DFT results

formula	symmetry	case	theory	remark	cell volume per atom [Å³ per atom]
Sc6TeS12	R-3	-	PET-OMat-S (machine-learned potential)	-	21.1
HgAg2GeSe3Te	Cm, no. 8	at 1 GPa	DFT-LDA	-	25.9
Zr4CuPd3Al4	P2/m	-	r2SCAN meta-GGA	-	16.9
ordered Mg0.25Hg0.5Zn0.25S	I-42m, no. 121	-	r2SCAN meta-GGA	-	23.4
Cs5HBr3F	Cm, no. 8	-	HSE06 hybrid DFT	-	42.2
AlScBi2O6	R3, no. 146	(0001) plane strained biaxially by +0.75%	DFT-LDA	-	12.0
Sn2ZrSe4Te2	P3m1, no. 156	(0001) plane strained biaxially by -0.75%	HSE06+D3(BJ)	-	25.7
zinc hexafluorotitanate (ZnTiF6)	R-3, no. 148	-	r2SCAN meta-GGA	doubtful: two programs disagree under PBEsol	12.9